Computed values

## Co1 Mo4 P1 in I422, no. 97, cell parameters taken from Ta₄CoP
TM results
calculated band-gap energy: 0.00 eV

## ordered LiTe₀.₇₅S₀.₂₅ in P1, no. 1
evGW0@r2SCAN results
calculated band-gap energy: 1.89 eV

## Heusler MgPd₂In, cell parameters taken from TiPd₂In
rVV10 results
calculated band-gap energy: 0.00 eV

## ordered MgS₀.₅Te₀.₅ in P3m1, no. 156, -2% [0001] uniaxial strain
sX-LDA results
calculated band-gap energy: 2.10 eV

## Co3 Si2 in R3̄m, no. 166
DFT-HSE06 results
calculated band-gap energy: 0.00 eV

## Hf1 N1 Zr1 in Pmn2₁, no. 31
DFT-HSE06 results
calculated band-gap energy: 0.00 eV

## Br1 Cs1 O6 Pd1 in P312, no. 149
DFT-PBEsol results
calculated band-gap energy: 1.38 eV

## Mo3SnS7Te in P3m1, +1% uniaxial strain along [1-100]
HISS+SOC results
calculated band-gap energy: 0.00 eV

## ordered Ba₀.₇₅Ca₀.₂₅S in P4/mmm, no. 123
DD-RSH-CAM results
calculated band-gap energy: 3.81 eV

## ordered CaAl₀.₅Ga₀.₅SbO₅ in C2, no. 5
HISS+SOC results
calculated band-gap energy: 5.72 eV

## Ir3 Ru1 in Pm3̄m, no. 221
PBEsol+SOC results
calculated band-gap energy: 0.00 eV

## ordered SrAgP₀.₅As₀.₅ in P6̄m2, no. 187, under 2 GPa pressure
r2SCAN+D4 results
calculated band-gap energy: 0.46 eV